Sn3GeO8 (C2/m), -1.6% uniaxial strain along [010]
functional: rigid-ion Morse (force field)
average volume per atom: 11.2 Å3/atom